Calculated properties

[r²SCAN] Cu2MnAl Heusler alloy (space group Fm-3m), (111) surface, ending in half a plane of Mn over Cu: workfunction = 3.87 eV
[r²SCAN] La2Ag3Ga (space group Pmm2), (001) surface, ending in Ag over Ag and La: workfunction = 3.73 eV